Computed values

We ran r2SCAN on NbNiRuZn (F-43m, cubic) and found that its imaginary dielectric function ε2 (interband only) at 3 eV is 24 and its imaginary dielectric function ε2 (interband only) at 5 eV is 8.2. We ran r2SCAN on Bi2PuO4Cl (P4/mmm, tetragonal) and found that its local magnetic moment on Pu is 4.32 Bohr magnetons.